When the aqueous-phase reaction of HF2⁻ with Ge(OH)F2-GeH3 (Ge cluster model) that breaks the Ge-Ge bond (associative attack at 1 molar etchant, with 3 more water molecules included explicitly) is calculated with r²SCAN-D4/SMD//B3LYP-D4 (remark: this method missed its lab check), the ΔG_TS4 relative to the sum of the isolated reactants (transfer of 2 H, T = 25 °C) is 101.1 kJ/mol and the Gibbs free energy of the product complex relative to the separated reactants at 25 °C is -11.7 kJ/mol.
We ran r2SCAN meta-GGA on Cr substituting for Ga at the Ga-core 60° perfect dislocation in GaAs (F-43m, #216) (Burgers vector 1/2⟨110⟩, line along ⟨110⟩, glide plane (111), core structure: glide set, with a 5/7 ring and a single period, one defect per 16.0 Å of line) (remark: this method missed its lab check in Si; includes the potential of a charged line, which depends on the cell) and found that its binding energy to the dislocation in charge state -1 (positive = attractive) is 0.87 eV.
When Li diffusion via vacancies in IrSi (Pnma, #62) (at a Si lattice site with a paired Si vacancy, cell axes ordered b < a < c) is calculated with optB86b-vdW on r²SCAN geometries (remark: the same calculation in r2SCAN missed its lab check), the Ea for diffusion at constant cv is 0.61 eV.
We ran harmonic transition-state theory on optB88-vdW//rev-vdW-DF2 on the reaction MoO2Br2* + Al* → MoO2Br* + AlBr* on Mo(321) precovered with 5.4 Al per nm² (1.11 nm² surface supercell) (remark: the same calculation in rev-vdW-DF2 missed its lab check on clean surfaces' barriers; it may split as it lands; may be too fast, as any rise to the separated fragments isn't counted) and found that its lg(kf/s⁻¹) at 200 °C, site-normalised, unit coverages is 9.6, its lg(kf/s⁻¹) at 300 °C, site-normalised, unit coverages is 10.1 and its lg(kf/s⁻¹) at 400 °C, site-normalised, unit coverages is 10.5.